an optimally tuned hybrid (PBE-based) gives Ag8SiS6 (Pna2_1, No. 33) a tuned amount of Fock exchange in the short range of 27.6 % and a quadratic spread of the Wannier function used to tune the functional of 2.29 Å².

an optimally tuned hybrid (PBE-based) gives Cu2CdSiSe4 (I-42m) a tuned amount of Fock exchange in the short range of 27.6 % and a quadratic spread of the Wannier function used to tune the functional of 0.71 Å².

an optimally tuned hybrid (PBE-based) predicts that orthorhombic calcium zirconium oxide (Pnma, No. 62) has a tuned amount of Fock exchange in the short range of 26.1 % and a quadratic spread of the Wannier function used to tune the functional of 1.19 Å².

an optimally tuned hybrid (PBE-based) gives InSiTe3 (P-31m, No. 162) a tuned amount of Fock exchange in the short range of 23.3 % and a quadratic spread of the Wannier function used to tune the functional of 6.82 Å².

an optimally tuned hybrid (PBE-based) gives SrNb2O4 (Pbcm) a tuned amount of Fock exchange in the short range of 11.5 % and a quadratic spread of the Wannier function used to tune the functional of 5.37 Å².

an optimally tuned hybrid (PBE-based) gives CuAlTeSe (Cc, No. 9) a tuned amount of Fock exchange in the short range of 26.5 % and a quadratic spread of the Wannier function used to tune the functional of 5.03 Å².

an optimally tuned hybrid (PBE-based) gives Ba6ZrO8 (Fm-3m, No. 225) a tuned amount of Fock exchange in the short range of 24.7 % and a quadratic spread of the Wannier function used to tune the functional of 1.81 Å².

an optimally tuned hybrid (PBE-based) predicts that SrZn2O3 (Pmn2_1, No. 31) has a tuned amount of Fock exchange in the short range of 27.2 % and a quadratic spread of the Wannier function used to tune the functional of 1.18 Å².

an optimally tuned hybrid (PBE-based) predicts that Ba3Y4O9 (R32) has a tuned amount of Fock exchange in the short range of 25.2 % and a quadratic spread of the Wannier function used to tune the functional of 1.63 Å².

an optimally tuned hybrid (PBE-based) gives Zn4O3S (I-42m, No. 121) a tuned amount of Fock exchange in the short range of 33.7 % and a quadratic spread of the Wannier function used to tune the functional of 1.83 Å².

an optimally tuned hybrid (PBE-based) gives SnS2 (tin(IV) sulfide) (R-3m, No. 166) a tuned amount of Fock exchange in the short range of 22.3 % and a quadratic spread of the Wannier function used to tune the functional of 2.37 Å².

an optimally tuned hybrid (PBE-based) gives LaNd3Ga4O12 (Pm, No. 6) a tuned amount of Fock exchange in the short range of 24.6 % and a quadratic spread of the Wannier function used to tune the functional of 1.41 Å².

an optimally tuned hybrid (PBE-based) predicts that AgGaSnSe4 (I-4, No. 82) has a tuned amount of Fock exchange in the short range of 29.3 % and a quadratic spread of the Wannier function used to tune the functional of 2.42 Å².

an optimally tuned hybrid (PBE-based) predicts that ThPtSn (F-43m, No. 216) has a tuned amount of Fock exchange in the short range of 10.3 % and a quadratic spread of the Wannier function used to tune the functional of 6.56 Å².

an optimally tuned hybrid (PBE-based) predicts that Ba2Nb2O7 (P-1, No. 2) has a tuned amount of Fock exchange in the short range of 25.4 % and a quadratic spread of the Wannier function used to tune the functional of 1.13 Å².

an optimally tuned hybrid (PBE-based) gives defect chalcopyrite zinc thiogallate a tuned amount of Fock exchange in the short range of 29.4 % and a quadratic spread of the Wannier function used to tune the functional of 2.07 Å².